Computed values

At the optB88-vdW//rev-vdW-DF2 level, Al(CH3)2F on Mo(110) (remark: the same calculation in rev-vdW-DF2 missed its lab check on binding energies; a pose with a barely broken bond is lower; some starts fell apart, so it may be short-lived) shows a harmonic free energy of adsorption at 10 Pa (200 °C) of -0.40 eV, a harmonic free energy of adsorption at 10 Pa (300 °C) of -0.12 eV and a harmonic free energy of adsorption at 10 Pa (400 °C) of 0.15 eV.
At the r²SCAN+rVV10//rev-vdW-DF2 level, cymene adsorbed on Ru(0001) (cymene: p-cymene) (remark: the same calculation in rev-vdW-DF2 missed its lab check on binding energies) shows a harmonic free energy of adsorption at 10 Pa (200 °C) of -1.81 eV, a harmonic free energy of adsorption at 10 Pa (300 °C) of -1.50 eV and a harmonic free energy of adsorption at 10 Pa (400 °C) of -1.19 eV.